First-principles data

| Compound | Functional | Remark | 0 K thermochemical threshold energy [eV] |
|---|---|---|---|
| dissociative electron ionisation of an isolated TaClBr2 molecule into TaBr2⁺, atomic chlorine and 2 outgoing electrons | PBE0-D3(BJ)//ωB97X-D3(BJ) | not checked against measurements; a ground state's spin is unsure | 12.31 |
| the gas-phase dissociative ionization e⁻ + SiHFBr2 → SiHFBr + Br⁺ + 2 e⁻ | B2GP-PLYP-D3(BJ)//ωB97X-D3(BJ) | not checked against measurements | 15.67 |